Computed values

Crystal  Symmetry  System  Theory  Remark  Result
HfTaNb2C4  P-6m2  2 + 2 superlattice  PBE  -  energy of formation -0.5 eV per atom
IrPd  P4/mmm  1 + 1 superlattice  PBEsol  -  resistivity times mean free path, ρλ (mean over directions) 4.804 10⁻¹⁶ Ω m²; resistivity times mean free path, ρλ (in the basal plane) 4.907 10⁻¹⁶ Ω m²; resistivity times mean free path, ρλ (along c) 4.613 10⁻¹⁶ Ω m²; Poisson's ratio (Hill average) 0.304; longitudinal speed of sound in a polycrystal 5.205 km/s; transverse speed of sound in a polycrystal 2.764 km/s
HfS2  -  sheet, two layers, parallel, S over Hf  PBE+D3(BJ)  -  electron affinity 5.3 eV
GeC  -  two-dimensional (2D) nanosheet, two layers, parallel, C over a hollow  LDA  doubtful  electron affinity 3.4 eV
HfSnCO  R3m  -  r²SCAN  -  volume 17 Å³ per atom
AlInGa2Sb4  P3m1  2 + 2 superlattice  PET-OMat-S (machine-learned potential)  -  volume 32 Å³ per atom
Mo2Ni2Cu2AlIr  Pmmm  1 + 1 superlattice  PET-OMat-S (machine-learned potential)  -  volume 13 Å³ per atom
CdSiN2  P3m1  -  PBEsol  -  volume 12 Å³ per atom